When SrMn2Sb2 (P-3m1) (-2% biaxial strain in the (0001) plane) is calculated with PBEsol (remark: not the ground state), the volume is 24.2 Å³ per atom.
When VCo$_{3}$Si$_{4}$ (R3) is calculated with r2SCAN, the energy of formation is -0.35 eV per atom.